Calculated properties

| Compound | Theory | Remark | Result |
|---|---|---|---|
| Cr-for-W substitution in a freestanding 2H-phase WSe2 monolayer | HSE06 | a hybrid suits the metal reservoir poorly; a lower bound, as the guest's own compounds aren't counted; not checked against measurements | E_f (q = 0, W-rich, μ_Cr = μ(bcc Cr)) 1.17 eV; E_f (q = 0, Se-rich, μ_Cr = μ(bcc Cr)) -0.77 eV |
| Mo_i (intralayer) in free-standing monolayer 2H-MoS2 | HSE06 | the same atoms are lower as another defect; not checked against measurements | E^f[D^0] with bcc Mo as the Mo reservoir 4.43 eV; formation energy at q = 0 under molybdenum-rich conditions 4.43 eV; formation energy at q = 0 under sulfur-rich conditions 7.35 eV |